| compound | space group | system | functional | result | measured |
|---|---|---|---|---|---|
| Ta8WRe3Au12 | Pm | - | r²SCAN | density 18.32 g/cm³; energy above competing phases 42 meV/atom; cohesive energy 5.79 eV/atom; states at Fermi level 0.38 per eV per atom | - |
| Rh2ScTmTe2 | P-4m2 | - | r2SCAN+rVV10 | density 8.84 g/cm³; energy above competing phases 5 meV/atom | - |
| Ca2AuBi | P21/m | - | r²SCAN | density 7.07 g/cm³; energy above competing phases 4 meV/atom; cohesive energy 3.44 eV/atom | - |
| Sn2HfO6 | Pnnm | - | r²SCAN | density 7.70 g/cm³; energy above competing phases 17 meV/atom; cohesive energy 5.82 eV/atom | - |
| TiZnLi2O4 | C2/m | treated as non-magnetic | r2SCAN+U | density 4.33 g/cm³ | - |
| BiAsO3 | Cc | - | r2SCAN+D4 | density 7.05 g/cm³ | - |
| CaZrAs2O8 | I-4m2 | - | r²SCAN | density 4.58 g/cm³; energy above competing phases 9 meV/atom; cohesive energy 5.40 eV/atom | - |
| Li2B | Cmcm | - | rev-vdW-DF2 | density 1.03 g/cm³; energy above competing phases 99 meV/atom; states at Fermi level 0.25 per eV per atom | - |
| CdLi3GeP3 | Cc | - | r²SCAN | density 3.35 g/cm³; energy above competing phases 34 meV/atom; cohesive energy 2.98 eV/atom | - |
| Sn2Cu2SrTe4 | Cm | - | r2SCAN+rVV10 | density 5.87 g/cm³; energy above competing phases 64 meV/atom; cohesive energy 3.53 eV/atom | - |
| LiN2 | R-3m | - | vdW-DF3-opt2 | density 2.08 g/cm³; energy above competing phases -51 meV/atom; states at Fermi level 0.36 per eV per atom | - |
| BeZn8As6 | Cmm2 | - | r²SCAN | density 5.81 g/cm³; energy above competing phases 19 meV/atom; cohesive energy 2.38 eV/atom | - |
| Au3Ag2Rb | P6/mmm | - | r²SCAN | density 11.25 g/cm³; cohesive energy 2.95 eV/atom; states at Fermi level 0.255 per eV per atom | - |
| In8As7P | F-43m | - | r2SCAN+rVV10 | density 5.51 g/cm³; energy above competing phases 2 meV/atom; cohesive energy 3.24 eV/atom | - |
| Pb2Ba | P-3m1 | - | r²SCAN | density 8.03 g/cm³; energy above competing phases -29 meV/atom; cohesive energy 3.21 eV/atom; states at Fermi level 0.02 per eV per atom | - |
| Sc5GeSe5 | C2/m | - | r²SCAN | density 4.73 g/cm³; energy above competing phases -18 meV/atom; cohesive energy 5.12 eV/atom; states at Fermi level 0.23 per eV per atom | - |
| C15 Rh2La | - | - | r²SCAN | density 10.22 g/cm³; energy above competing phases -92 meV/atom; cohesive energy 5.67 eV/atom; states at Fermi level 0.41 per eV per atom | - |
| YBiAl2S6 | Pmn21 | - | r²SCAN | density 4.42 g/cm³; cohesive energy 4.40 eV/atom | - |
| AgGeSbSe3 | Cc | - | r²SCAN | density 5.82 g/cm³; cohesive energy 3.03 eV/atom | - |
| Zr4Ca3NaN8 | R-3m | - | GGA-PBEsol | density 4.96 g/cm³; energy above competing phases 73 meV/atom; states at Fermi level 0.43 per eV per atom | - |
| BaGeO3 | P-1 | - | r²SCAN | density 4.96 g/cm³; energy above competing phases 12 meV/atom; cohesive energy 5.38 eV/atom | BaGeO3 (hexagonal): density = 4.73 g/cm³ |
| GdB3O6 | P2_1/c | - | r²SCAN | density 4.16 g/cm³; cohesive energy 6.86 eV/atom | - |
| CuZr2Sb3 | P-4m2 | - | r²SCAN | density 7.63 g/cm³; energy above competing phases 65 meV/atom; cohesive energy 4.35 eV/atom; states at Fermi level 0.45 per eV per atom | - |
| Pu2Te5 | Cmcm | - | r2SCAN+D4 | density 8.81 g/cm³; energy above competing phases 4 meV/atom; states at Fermi level 0.68 per eV per atom | - |
| AlMgSiP3 | Cm | - | r²SCAN | density 2.29 g/cm³; energy above competing phases 35 meV/atom; cohesive energy 3.92 eV/atom | - |
| Os6VTiB16 | Amm2 | - | r²SCAN | density 10.96 g/cm³; energy above competing phases 41 meV/atom; cohesive energy 6.89 eV/atom; states at Fermi level 0.22 per eV per atom | - |
| SnTa2O6 | Cm | - | r²SCAN | density 7.67 g/cm³; energy above competing phases 8 meV/atom; cohesive energy 6.76 eV/atom | - |
| Al3NiDy3Si2 | P-62m | - | r2SCAN+rVV10 | density 6.82 g/cm³; states at Fermi level 0.404 per eV per atom | - |
| TiNiCu2O4 | C2/c | - | r2SCAN+U | density 5.52 g/cm³; energy above competing phases 4 meV/atom | TiNiCu2O4 (CuFeO2 type, R-3m): density = 5.48 g/cm³ (X-ray density) |
| SnHgTl2Te4 | I-42m | - | r2SCAN+rVV10 | density 7.90 g/cm³; energy above competing phases -17 meV/atom; cohesive energy 2.66 eV/atom | - |
| NbTlO2Cl2 | Amm2 | - | r2SCAN+rVV10 | density 5.19 g/cm³; energy above competing phases 60 meV/atom; cohesive energy 4.96 eV/atom | - |
| Ga3Co20B6 | Fm-3m | - | r²SCAN | density 8.54 g/cm³; energy above competing phases 36 meV/atom; cohesive energy 4.96 eV/atom; states at Fermi level 0.97 per eV per atom | - |